{"compound": "WReSe3Te", "space_group": "P3m1", "method": "SCAN", "remark": "doubtful: it includes the strain energy of another functional's geometry", "ΔE_f [eV atom⁻¹]": -0.13}
{"compound": "Co3Au3InSn intermetallic", "space_group": "Pmm2", "method": "DFT (PBEsol)", "ΔE_f [eV atom⁻¹]": 0.28}
{"compound": "silver gallium aluminum oxide (Ag2GaAlO4)", "space_group": "Pc", "method": "DFT-LDA", "remark": "doubtful: it includes the strain energy of another functional's geometry", "ΔE_f [eV atom⁻¹]": -1.67}
{"compound": "lithium bismuthate", "space_group": "R-3c", "method": "r2SCAN+D4", "remark": "doubtful: it includes the strain energy of another functional's geometry", "ΔE_f [eV atom⁻¹]": -1.40}